Computed values

- clean W(110), surface W atom (bonded to 2 H and 10 W; level with the adsorbate-free surface's top heavy atom) beside reacted H2Se (split into Se (on W) and 2 × H (on W)), at a coverage of 0.88/nm²: r²SCAN+rVV10 (remark: other products may be lower) smallest bond length d(W–H) 2.03 angstrom, W-H bond length (max) 2.07 angstrom, W-W bond length (min) 2.69 angstrom, largest bonded W–W distance 3.19 angstrom